Computed values

[r2SCAN+rVV10] BaSrBi intermetallic [I4/mmm]: magnetic moment = 0.0 μB per atom
[r2SCAN+U] calcium cobalt protactinium oxide Ca2CoPaO6 [R-3]: magnetic moment = 0.0 μB per atom
[DFT (PBEsol)] calcium ruthenium boride CaRuB [P4/nmm]: magnetic moment = 0.0 μB per atom
[hybrid DFT (HSE06)] Ca3SiO [Pnma]: magnetic moment = 0.0 μB per atom
[r2SCAN+rVV10] BaPbCl2F2 [P4mm]: magnetic moment = 0.0 μB per atom
[r2SCAN+rVV10] SrCaTi2O6 [Ama2]: magnetic moment = 0.0 μB per atom
[DFT (r2SCAN)] cesium lutetium fluoride Cs2LuF5 [Amm2]: magnetic moment = 0.0 μB per atom
[DFT (r2SCAN)] scandium titanium tantalum oxide ScTiTaO6 [P42nm]: magnetic moment = 0.0 μB per atom
[DFT (r2SCAN)] Ba2PtH2O2 [I4/mmm]: magnetic moment = 0.0 μB per atom
[r2SCAN+U] chromium antimonate [Cmmm]: magnetic moment = 0.0 μB per atom
[DFT (r2SCAN)] tantalum nitride Ta2N3 [Cmcm]: magnetic moment = 0.0 μB per atom
[DFT (r2SCAN)] NaBiTeS [R3m]: magnetic moment = 0.0 μB per atom